Calculated properties

Within r2SCAN+rVV10, trigonal MoSnO2 in No. 156 is found to have a reflectance (589 nm) of 83.68 %, a n(589 nm) of 0.846, an absorption index k at 589 nm of 4.163, a n(193 nm) of 1.954 and an absorption index k at 193 nm of 1.167.